Simulation summary

Formula	Space group	Case	Method	Remark	Result
α-Ta₂C	-	P_C, 1 in 9	r2SCAN meta-GGA	-	N(E) within ~0.4 eV of E_F 0.285 states/eV per atom
Hf4Co7Ge6	Im-3m	Nb substituting for Hf, 25% Nb	DFT (PBE)	-	N(E) within ~0.4 eV of E_F 0.613 states/eV per atom; spin polarisation in the vicinity of the Fermi level 10.00 %; net spin magnetic moment per cell 1.387 Bohr magnetons; largest local spin magnetic moment μ_spin 0.232 Bohr magnetons
WVS₃Se	P3m1, trigonal	neutral Va_S (site 3 of 3), 24-atom cell	PBE+D3(BJ)	-	N(E) within ~0.4 eV of E_F 0.313 states/eV per atom; spin polarisation in the vicinity of the Fermi level -16.19 %; net spin magnetic moment per cell 3.203 Bohr magnetons; largest local spin magnetic moment μ_spin 0.648 Bohr magnetons
SiSn	Ama2, orthorhombic	-	DFT (PBE)	-	N(E) within ~0.4 eV of E_F 0.396 states/eV per atom
Ag-Cu compound AgCu₂	P3̄m1, trigonal	-	SCAN	doubtful	N(E) within ~0.4 eV of E_F 0.286 states/eV per atom
Si2CGe	P3m1	P substituting for Si (3-fold site), 1 in 18	DFT-LDA	-	N(E) within ~0.4 eV of E_F 0.167 states/eV per atom
MoNbS4	P-6m2	neutral Mo vacancy, 24-atom cell	DFT-LDA	-	N(E) within ~0.4 eV of E_F 0.718 states/eV per atom
Hf₂Ti₂CN₃	R3̄m, rhombohedral	neutral Va_C, 32-atom cell	DFT (PBEsol)	-	N(E) within ~0.4 eV of E_F 0.316 states/eV per atom